First-principles data

DFT (PBEsol) predicts that rhombohedral ZnSnO₃ (R32) has a lattice constant a of 5.277 Å and a lattice constant c of 14.22 Å.
DFT (PBEsol) gives monoclinic ordered ReSi₀.₅Ge₀.₅ (P2₁) a lattice constant a of 4.824 Å, a lattice constant b of 4.824 Å, a lattice constant c of 4.831 Å, a density of 13.98 g/cm³, a mean distance to the nearest neighbour of 2.425 Å and a β of the conventional cell of 90.83 °.